| compound | space group | system | theory | result |
|---|---|---|---|---|
| GeSi₂O₆ | C2, No. 5 | indium atom occupying a germanium lattice site (In_{Ge}), 1 of 4 replaced | LDA | length of lattice vector a 8.760 angstrom; length of lattice vector b 4.818 angstrom; c 5.484 angstrom; average nearest-neighbor distance at the 4-coordinate dopant site 1.997 angstrom; change in average atomic volume 2.851 % |
| L12 PtNi₃ | - | silver atom occupying a platinum lattice site (Ag_{Pt}), 1 of 8 replaced | PBE | length of lattice vector a 3.657 angstrom; average nearest-neighbor distance at the 12-coordinate dopant site 2.612 angstrom; change in average atomic volume 0.353 % |